{"compound": "ordered Cd0.4Zn0.6S0.4Te0.6", "space_group": "R3m, no. 160", "system": "(0001) in-plane biaxial strain of -2%", "method": "HSE06", "theoretical Eg^dir [eV]": 0.825, "strain energy per atom [meV/atom]": 7.214, "half-trace of the in-plane stress tensor (compression negative) [GPa]": -2.041}
{"compound": "AuCu2Sn", "space_group": "P4/mmm, no. 123", "method": "MACE-MPA-0 (machine-learned potential)", "formation energy per atom [eV per atom]": 0.00}